Simulation summary

TaW3 in Cmcm
functional: r²SCAN
reflectivity for light of wavelength 450 nm: 52 %
reflectivity for light of wavelength 550 nm: 52 %
reflectivity for light of wavelength 633 nm: 59 %
reflectivity for light of wavelength 650 nm: 61 %

V6MoRu in Amm2
functional: r²SCAN
reflectivity for light of wavelength 450 nm: 57 %
reflectivity for light of wavelength 550 nm: 61 %
reflectivity for light of wavelength 633 nm: 62 %
reflectivity for light of wavelength 650 nm: 63 %

Sr3PtAl3Ge2 in P-62m
functional: r²SCAN
reflectivity for light of wavelength 450 nm: 46 %
reflectivity for light of wavelength 550 nm: 54 %
reflectivity for light of wavelength 633 nm: 53 %
reflectivity for light of wavelength 650 nm: 53 %

PdCu6Zn2 in Immm
functional: r²SCAN
reflectivity for light of wavelength 450 nm: 62 %
reflectivity for light of wavelength 550 nm: 69 %
reflectivity for light of wavelength 633 nm: 75 %
reflectivity for light of wavelength 650 nm: 76 %

AgZn15 in P-6m2
functional: r²SCAN
reflectivity for light of wavelength 450 nm: 83 %
reflectivity for light of wavelength 550 nm: 78 %
reflectivity for light of wavelength 633 nm: 75 %
reflectivity for light of wavelength 650 nm: 75 %

NiZrSnS3 in Cmcm
functional: r2SCAN+rVV10
reflectivity for light of wavelength 450 nm: 43 %
reflectivity for light of wavelength 550 nm: 43 %
reflectivity for light of wavelength 633 nm: 47 %
reflectivity for light of wavelength 650 nm: 48 %

Sr2NiAs2 in C2/m
functional: r²SCAN
reflectivity for light of wavelength 450 nm: 34 %
reflectivity for light of wavelength 550 nm: 41 %
reflectivity for light of wavelength 633 nm: 39 %
reflectivity for light of wavelength 650 nm: 39 %

Ba2CuZn3Ge4 in P-4m2
functional: r²SCAN
reflectivity for light of wavelength 450 nm: 52 %
reflectivity for light of wavelength 550 nm: 46 %
reflectivity for light of wavelength 633 nm: 45 %
reflectivity for light of wavelength 650 nm: 44 %

Ag3Zn12Ga in P4/mmm
functional: r²SCAN
reflectivity for light of wavelength 450 nm: 82 %
reflectivity for light of wavelength 550 nm: 85 %
reflectivity for light of wavelength 633 nm: 89 %
reflectivity for light of wavelength 650 nm: 89 %

Pd6InO8 in Fm-3m
functional: r²SCAN
reflectivity for light of wavelength 450 nm: 30 %
reflectivity for light of wavelength 550 nm: 34 %
reflectivity for light of wavelength 633 nm: 31 %
reflectivity for light of wavelength 650 nm: 30 %

Mn3Co in P4/mmm
functional: r²SCAN
reflectivity for light of wavelength 450 nm: 53 %
reflectivity for light of wavelength 550 nm: 49 %
reflectivity for light of wavelength 633 nm: 49 %
reflectivity for light of wavelength 650 nm: 49 %

Ba2Al3Si in Pmm2
functional: r²SCAN
reflectivity for light of wavelength 450 nm: 44 %
reflectivity for light of wavelength 550 nm: 38 %
reflectivity for light of wavelength 633 nm: 40 %
reflectivity for light of wavelength 650 nm: 41 %

Zr2RhAl in Amm2
functional: r²SCAN
reflectivity for light of wavelength 450 nm: 52 %
reflectivity for light of wavelength 550 nm: 56 %
reflectivity for light of wavelength 633 nm: 62 %
reflectivity for light of wavelength 650 nm: 62 %

La4As3Se in I4/mmm
functional: r2SCAN+rVV10
reflectivity for light of wavelength 450 nm: 30 %
reflectivity for light of wavelength 550 nm: 31 %
reflectivity for light of wavelength 633 nm: 31 %
reflectivity for light of wavelength 650 nm: 31 %

CaAg3 in Pmmn
functional: r²SCAN
reflectivity for light of wavelength 450 nm: 73 %
reflectivity for light of wavelength 550 nm: 82 %
reflectivity for light of wavelength 633 nm: 84 %
reflectivity for light of wavelength 650 nm: 85 %

TaVCrRu in P4mm
functional: r²SCAN
reflectivity for light of wavelength 450 nm: 56 %
reflectivity for light of wavelength 550 nm: 58 %
reflectivity for light of wavelength 633 nm: 60 %
reflectivity for light of wavelength 650 nm: 60 %

Pt8Al in I4/mmm
functional: r²SCAN
reflectivity for light of wavelength 450 nm: 63 %
reflectivity for light of wavelength 550 nm: 69 %
reflectivity for light of wavelength 633 nm: 70 %
reflectivity for light of wavelength 650 nm: 71 %

V5Zn in Cmmm
functional: r²SCAN
reflectivity for light of wavelength 450 nm: 50 %
reflectivity for light of wavelength 550 nm: 52 %
reflectivity for light of wavelength 633 nm: 54 %
reflectivity for light of wavelength 650 nm: 55 %

Ni2B in P-1
functional: r²SCAN
reflectivity for light of wavelength 450 nm: 49 %
reflectivity for light of wavelength 550 nm: 53 %
reflectivity for light of wavelength 633 nm: 56 %
reflectivity for light of wavelength 650 nm: 56 %

FeCoAl12 in Amm2
functional: r²SCAN
reflectivity for light of wavelength 450 nm: 65 %
reflectivity for light of wavelength 550 nm: 65 %
reflectivity for light of wavelength 633 nm: 67 %
reflectivity for light of wavelength 650 nm: 67 %

Ti4Nb4Rh in I4/mmm
functional: r²SCAN
reflectivity for light of wavelength 450 nm: 55 %
reflectivity for light of wavelength 550 nm: 59 %
reflectivity for light of wavelength 633 nm: 64 %
reflectivity for light of wavelength 650 nm: 64 %

La3RhIn3Si2 in P-62m
functional: r²SCAN
reflectivity for light of wavelength 450 nm: 51 %
reflectivity for light of wavelength 550 nm: 49 %
reflectivity for light of wavelength 633 nm: 53 %
reflectivity for light of wavelength 650 nm: 53 %

V3WMn2 in P4/mmm
functional: r²SCAN
reflectivity for light of wavelength 450 nm: 53 %
reflectivity for light of wavelength 550 nm: 55 %
reflectivity for light of wavelength 633 nm: 59 %
reflectivity for light of wavelength 650 nm: 59 %

LiAc2Pt4Si3 in P-4m2
functional: r²SCAN
reflectivity for light of wavelength 450 nm: 39 %
reflectivity for light of wavelength 550 nm: 48 %
reflectivity for light of wavelength 633 nm: 50 %
reflectivity for light of wavelength 650 nm: 49 %

La2Pd3AgGa4 in P-4m2
functional: r²SCAN
reflectivity for light of wavelength 450 nm: 50 %
reflectivity for light of wavelength 550 nm: 59 %
reflectivity for light of wavelength 633 nm: 65 %
reflectivity for light of wavelength 650 nm: 65 %

ScPd2Au8 in C2/m
functional: r²SCAN
reflectivity for light of wavelength 450 nm: 56 %
reflectivity for light of wavelength 550 nm: 58 %
reflectivity for light of wavelength 633 nm: 59 %
reflectivity for light of wavelength 650 nm: 60 %

HfP2 in I4/mcm
functional: r²SCAN
reflectivity for light of wavelength 450 nm: 45 %
reflectivity for light of wavelength 550 nm: 41 %
reflectivity for light of wavelength 633 nm: 39 %
reflectivity for light of wavelength 650 nm: 39 %

Zr3Zn in Pm-3n
functional: r²SCAN
reflectivity for light of wavelength 450 nm: 66 %
reflectivity for light of wavelength 550 nm: 61 %
reflectivity for light of wavelength 633 nm: 67 %
reflectivity for light of wavelength 650 nm: 66 %

NbMnRuGe in F-43m
functional: r²SCAN
reflectivity for light of wavelength 450 nm: 54 %
reflectivity for light of wavelength 550 nm: 62 %
reflectivity for light of wavelength 633 nm: 59 %
reflectivity for light of wavelength 650 nm: 59 %

Cr6MnFe in P4/mmm
functional: r²SCAN
reflectivity for light of wavelength 450 nm: 53 %
reflectivity for light of wavelength 550 nm: 53 %
reflectivity for light of wavelength 633 nm: 52 %
reflectivity for light of wavelength 650 nm: 53 %

RhPdSi2 in Pmc21
functional: r²SCAN
reflectivity for light of wavelength 450 nm: 48 %
reflectivity for light of wavelength 550 nm: 44 %
reflectivity for light of wavelength 633 nm: 43 %
reflectivity for light of wavelength 650 nm: 44 %

Zr2CuZn6 in P-3m1
functional: r²SCAN
reflectivity for light of wavelength 450 nm: 46 %
reflectivity for light of wavelength 550 nm: 49 %
reflectivity for light of wavelength 633 nm: 56 %
reflectivity for light of wavelength 650 nm: 57 %